Computed values

DFT (PBE) gives Mg3FeGe2 [Cmmm] a density of 3.76 g/cc, an energy relative to the most stable decomposition products of 197 meV atom⁻¹, a cohesive energy (E_coh) of 2.85 eV/atom and an electronic density of states at the Fermi level N(E_F) of 0.36 per eV per atom.

r2SCAN+rVV10 predicts that LiIn2AsSe2 [I-4m2] has a net spin moment of 0.00 μB per atom.

r2SCAN linear response predicts that KCoO2 [P3121] has a magnon band width W_mag (linear-response method) of 138 meV, a Weiss constant θ from linear-response J_ij of -850 K and a spin-wave velocity v_sw from linear-response theory of 43.3 km/s.

HSE06 hybrid DFT predicts that BaSi2B2O8 [P-3] has a calculated E_g (direct) of 7.13 eV.

r2SCAN meta-GGA predicts that LaRe4Si2 [Cmmm] has a V/N of 17.5 Å^3/atom.

r2SCAN meta-GGA gives CaBiO2Cl [I4mm] an enthalpy of formation of -2.21 eV/atom.

r2SCAN meta-GGA gives Gd3CdN [Pm-3m] a net spin moment of 0.00 μB per atom.

r2SCAN+rVV10 predicts that K3ReO4 [I-42m] has an elastic shear modulus of 17 GPa and an elastic modulus (E) of 45 GPa.